DFT results

Formula, Symmetry, Theory, Bulk modulus [GPa]
cubic Sn6SiO8, F-43m, MACE-MPA-0 (machine-learned potential), 25
hexagonal AlYIn, P63/mmc, MACE-MPA-0 (machine-learned potential), 55
monoclinic ZnPb3Te4, C2/m, DFT-PBEsol, 47
tetragonal AgScTe2, P-421m, PET-OMAD-S (machine-learned potential), 51
Cd5Hg2S6Se, Imm2, DFT-PBEsol, 60
cubic SnNiSc, F-43m, DFT (LDA), 115
rhombohedral In4BP2Sb3, R3m, DFT-PBEsol, 54
hexagonal IrY3Mg3Si2, P-62m, PET-OMat-S (machine-learned potential), 77
tetragonal In2AgAsSe2, I-4m2, PET-OMAD-S (machine-learned potential), 52
Y2VAsO8, I-4m2, LDA+U, 151
HfAuAgZn, F-43m, DFT-HSE06, 133
monoclinic Mg2Si2Bi3Sb, C2, SevenNet-l3i5 (machine-learned potential), 39
monoclinic WSrMg2O6, C2/m, DFT-PBEsol, 126
orthorhombic Ti2WMoSi4, Pmm2, DFT-PBEsol, 179
tetragonal Au2LaGeSi, I4mm, DFT-PBEsol, 112
trigonal InCuAg4, P3m1, SevenNet-0 (machine-learned potential), 81